{"formula": "HfN7V3Zr3", "sg": "R3m", "xc": "r2SCAN+rVV10+SOC", "remark": "doubtful: it includes the strain energy of another functional's geometry", "formation enthalpy [eV/atom]": -1.61}